DFT results

## Pb₈Se₃S₃ (C2/m)
DFT (PBEsol) results
mean atomic volume: 27.5 Å^3/atom

## InAlSb2 (P-4m2), (100) surface, 20.2 Å film
HSE06 hybrid DFT results
mean distance to the closest neighbouring atom: 2.727 Å
z_max − z_min of the slab's atomic positions: 18.78 Å
shortest interatomic distance d_min: 2.632 Å

## RbNa₂Au₃Bi₂ (R-3m), neutral Na vacancy defect (Vac_Na), vs. pure elements, 32 atoms/cell
PBEsol+D3 results
remark: doubtful
energy of formation: 1.44 eV

## Cs₂NaFeCl₆ double perovskite(110) slab (Fm-3m), film thickness 7.3 Å
DFT (PBEsol) results
electron affinity χ: 5.25 eV

## PtTe2 (Pa-3), neutral Pt vacancy, 24-atom cell
r2SCAN meta-GGA results
average outward displacement of the defect's nearest neighbors: 0.009 Å
maximum host-atom displacement: 0.095 Å

## Cu₃TaSSe₃ (R3m)
BEEF-vdW results
mean atomic volume: 23.5 Å^3/atom

## B₅P₂AsSb₂ (R3m)
DFT (PBEsol) results
mean atomic volume: 14.4 Å^3/atom

## YMoN₃(110) slab (P2₁/m), film thickness 11.9 Å
r2SCAN meta-GGA results
electron affinity χ: 3.98 eV

## HfTa₂Mn₃(110) slab (P4/mmm), film thickness 6.5 Å
DFT (PBEsol) results
computed band-gap energy: 0.00 eV

## Sr2Pt3ZnGe4 (C222), In substituting for Ge (site 3 of 3), 1 in 12
DFT (PBEsol) results
N(E) within ~0.4 eV of E_F: 0.416 states/eV per atom

## Na2InRhO4 (P2/m), Pb substituting for Na (site 1 of 2), 1 in 8
MACE-MPA-0+D3(BJ) (machine-learned potential) results
ΔE_sub: 2.72 eV

## Sc₆SbSe₅ (C2/m)
BEEF-vdW results
N(E) within ~0.4 eV of E_F: 0.620 states/eV per atom